Simulation summary

crystal & space group & system & method & remark & result \\
\hline
IrRu(10$\bar{1}$0) surface & P$\bar{3}$m1 & film thickness 9.4 Å & LDA (VWN) & - & D(E) averaged from about 0.2 eV below to about 0.2 eV above E$_F$ 1.321 states/eV per atom \\
hcp Cu(0001) surface & P6$_3$/mmc & film thickness 14.9 Å & DFT (PBE) & - & D(E) averaged from about 0.2 eV below to about 0.2 eV above E$_F$ 0.349 states/eV per atom \\
NiSi & Pmmn & (100) surface, 9.0 Å film & PW91 & - & D(E) averaged from about 0.2 eV below to about 0.2 eV above E$_F$ 0.394 states/eV per atom \\
ZnPd$_4$Mn(010) surface & P2$_1$/m & film thickness 8.3 Å & DFT (PBE) & not the ground state & D(E) averaged from about 0.2 eV below to about 0.2 eV above E$_F$ 0.359 states/eV per atom; maximum atom-resolved spin moment 4.080 μB \\
zinc-blende NbN(110) surface & F$\bar{4}$3m & film thickness 6.7 Å & DFT (r2SCAN) & - & D(E) averaged from about 0.2 eV below to about 0.2 eV above E$_F$ 0.176 states/eV per atom \\
B31 RhGe(001) surface & - & film thickness 12.9 Å & DFT (PBE) & - & D(E) averaged from about 0.2 eV below to about 0.2 eV above E$_F$ 0.434 states/eV per atom \\
LuLaTe6 & Amm2 & - & PBE+D3(BJ) & doubtful & D(E) averaged from about 0.2 eV below to about 0.2 eV above E$_F$ 0.251 states/eV per atom \\
fcc Au(111) surface & - & film thickness 9.4 Å & PBE+D4 & - & D(E) averaged from about 0.2 eV below to about 0.2 eV above E$_F$ 0.309 states/eV per atom \\
NbSe$_2$ & P6$_3$/mmc & 2D slab, 3 ML & DFT-LDA & - & D(E) averaged from about 0.2 eV below to about 0.2 eV above E$_F$ 0.901 states/eV per atom \\
CoFe & - & (110) surface slab, thickness t ≈ 10 Å & DFT (PBEsol) & - & D(E) averaged from about 0.2 eV below to about 0.2 eV above E$_F$ 0.707 states/eV per atom; spin polarisation near the Fermi level -51.66 %; maximum atom-resolved spin moment 2.822 μB \\
NbSnPtS6 & Cm & - & DFT (PBE) & - & D(E) averaged from about 0.2 eV below to about 0.2 eV above E$_F$ 0.403 states/eV per atom \\
cubic LuH$_2$ & - & - & DFT-LDA & - & D(E) averaged from about 0.2 eV below to about 0.2 eV above E$_F$ 0.196 states/eV per atom; ⟨v$_F$⟩ 7.047 10⁵ m/s \\
Al$_4$Ag(100) surface & C2/m & film thickness 12.3 Å & DFT-LDA & - & D(E) averaged from about 0.2 eV below to about 0.2 eV above E$_F$ 0.427 states/eV per atom \\
Zr$_4$CN$_3$(010) surface & C2/m & film thickness 4.9 Å & DFT (r2SCAN) & - & D(E) averaged from about 0.2 eV below to about 0.2 eV above E$_F$ 0.414 states/eV per atom \\
Fe2PCl & P4mm & - & DFT-LDA & - & D(E) averaged from about 0.2 eV below to about 0.2 eV above E$_F$ 0.731 states/eV per atom; ⟨v$_F$⟩ 2.324 10⁵ m/s; spin polarisation near the Fermi level -27.47 %; maximum atom-resolved spin moment 2.012 μB \\
NiIrLaAs$_2$(100) surface & P4/nmm & film thickness 8.7 Å & DFT (r2SCAN) & - & D(E) averaged from about 0.2 eV below to about 0.2 eV above E$_F$ 0.609 states/eV per atom \\
NbTiC(11$\bar{2}$0) surface & P3m1 & film thickness 4.6 Å & DFT (r2SCAN) & - & D(E) averaged from about 0.2 eV below to about 0.2 eV above E$_F$ 0.655 states/eV per atom \\
MoGeSi(100) surface & Pmn2$_1$ & film thickness 10.1 Å & DFT-LDA & - & D(E) averaged from about 0.2 eV below to about 0.2 eV above E$_F$ 0.252 states/eV per atom \\
NiGe(11$\bar{2}$0) surface & R$\bar{3}$m & film thickness 5.6 Å & DFT-LDA & - & D(E) averaged from about 0.2 eV below to about 0.2 eV above E$_F$ 0.581 states/eV per atom \\
TiSi & - & (100) surface slab, ≈13 Å thick, Si → Al substitution at the outermost Si sites & DFT (PBEsol) & - & D(E) averaged from about 0.2 eV below to about 0.2 eV above E$_F$ 0.549 states/eV per atom \\
NiCdO$_2$(11$\bar{2}$0) surface & P3m1 & film thickness 9.8 Å & DFT (PBE) & - & D(E) averaged from about 0.2 eV below to about 0.2 eV above E$_F$ 0.464 states/eV per atom; spin polarisation near the Fermi level -85.07 %; maximum atom-resolved spin moment 1.569 μB \\
FeMnPBr & Pmm2 & 2D slab, 3 ML & rVV10 & - & D(E) averaged from about 0.2 eV below to about 0.2 eV above E$_F$ 0.676 states/eV per atom; spin polarisation near the Fermi level 41.95 %; maximum atom-resolved spin moment 2.444 μB \\
L12 Fe$_3$Pt(111) surface & - & film thickness 8.6 Å & DFT-LDA & doubtful & D(E) averaged from about 0.2 eV below to about 0.2 eV above E$_F$ 1.315 states/eV per atom \\
SnTe$_2$(001) surface & Pa$\bar{3}$ & film thickness 3.7 Å & DFT (r2SCAN) & - & D(E) averaged from about 0.2 eV below to about 0.2 eV above E$_F$ 0.127 states/eV per atom \\
MoCoSi & F-43m & (110) surface, 3.9 Å film & DFT (PBE) & - & D(E) averaged from about 0.2 eV below to about 0.2 eV above E$_F$ 1.130 states/eV per atom; maximum atom-resolved spin moment 0.160 μB \\
AlCdTi$_4$C$_2$ & P$\bar{6}$m2 & - & DFT (PBEsol) & - & D(E) averaged from about 0.2 eV below to about 0.2 eV above E$_F$ 0.519 states/eV per atom; Voigt–Reuss–Hill shear modulus 84.91 GPa; Young's modulus E in the Hill approximation 211.1 GPa; elastic stiffness c11 299.5 GPa; elastic stiffness c12 75.97 GPa; elastic stiffness c13 59.30 GPa \\
AlIn$_2$NSb$_2$(100) surface & I$\bar{4}$m2 & film thickness 6.2 Å & DFT (r2SCAN) & - & D(E) averaged from about 0.2 eV below to about 0.2 eV above E$_F$ 0.166 states/eV per atom \\
PbTh & - & (11$\bar{2}$0) surface slab, ≈9 Å thick, Pb → In substitution at the outermost Pb sites & DFT (PBEsol) & - & D(E) averaged from about 0.2 eV below to about 0.2 eV above E$_F$ 1.134 states/eV per atom \\
ordered W$_{0.6}$Mo$_{0.4}$(001) surface & C2/m & film thickness 10.0 Å & PW91 & - & D(E) averaged from about 0.2 eV below to about 0.2 eV above E$_F$ 0.711 states/eV per atom \\
L10 ZnPt(110) surface & - & film thickness 8.1 Å & DFT-LDA & doubtful & D(E) averaged from about 0.2 eV below to about 0.2 eV above E$_F$ 0.285 states/eV per atom \\
GaZnAu(10$\bar{1}$0) surface & P$\bar{6}$2m & film thickness 6.3 Å & DFT (PBEsol) & - & D(E) averaged from about 0.2 eV below to about 0.2 eV above E$_F$ 0.397 states/eV per atom \\
ordered TiNiGe$_{0.5}$Si$_{0.5}$(100) surface & Pmn2$_1$ & film thickness 3.7 Å & DFT (PBEsol) & - & D(E) averaged from about 0.2 eV below to about 0.2 eV above E$_F$ 0.915 states/eV per atom \\